[PBEsol] (101) CoPt surface (P4/nmm), film thickness 10.0 Å: surface energy = 2.23 J/m²
[PET-OMAD-S (machine-learned potential)] CaLa3Se4 (Pm-3m), neutral point defect La_Ca, 32-atom supercell, referenced to the pure elements: formation energy = 0.31 eV
[PBEsol] CrTaC2 (P4/mmm): volume per atom = 10.0 Å³ per atom
[PBEsol] (10-10) Mg2FeGa3 surface (P63/mmc), film thickness 9.0 Å: surface energy = 0.88 J/m²
[PBEsol] Y5AuTe4 (I4/m), (001) surface, 9.1 Å film: work function = 3.21 eV
[r2SCAN+D4] (11-20) Ga4BP4Sb surface (R3m), film thickness 3.8 Å: IP = 5.52 eV
[r2SCAN] AgCuGa2Te2Se2 (C2): volume per atom = 26.1 Å³ per atom
[PBEsol] ordered Zr0.5Ti0.5CuSi2 (P4mm), neutral point defect V_Ti, 32-atom supercell, referenced to the pure elements: formation energy = 3.70 eV
[r2SCAN] BeCd2O3 (Cmc21): enthalpy of formation = -1.75 eV atom⁻¹
[HSE06] ordered Ba0.5Sr0.5Te (R3m), neutral point defect V_Te (site 2 of 2), 28 atoms per supercell (remark: doubtful): total spin moment per cell = 0.000 μB
[PBEsol] VTlF2, film with its surfaces parallel to the (11-20) planes, roughly 10 angstroms thick, using the ordered phase's crystallographic axes, outermost thallium atoms replaced by indium: net magnetic moment μ = 0.74 μ_B/atom
[r2SCAN-L] (100) PdZn3 surface (I4/mmm), film thickness 9.2 Å (remark: doubtful: it includes the strain energy of another functional's geometry): surface energy = 1.25 J/m²
[AM05] Ni5Co3Cu3 (Cm): average DOS within approximately ±0.4 eV of the Fermi level = 1.195 states/eV per atom, spin polarisation of the electronic states near the Fermi level = -65.26 %, maximum atom-resolved spin moment = 1.658 μB
[r2SCAN] titanium aluminum carbide 312 MAX phase, point defect Sb_Al, 1 in every 8 substituted: a-axis lattice constant = 3.078 Å, c = 18.59 Å, doped-site bond distance d_avg, averaged over the 12 nearest neighbours = 2.993 Å, relative change in volume per atom = 0.359 %
[r2SCAN] Ta3VN4 (P-6m2), neutral vanadium antisite on the Ta site (site 2 of 2), 32 atoms per supercell: mean radial shift ⟨Δr⟩ of the defect's first neighbours (negative if inward) = -0.023 Å, displacement d_max of the most displaced host atom = 0.039 Å
[HSE06] K2NiF4-type Rb2NiF4, point defect Fe_Ni, 1 in every 4 substituted (remark: doubtful): computed maximum gap around the Fermi energy = 3.525 eV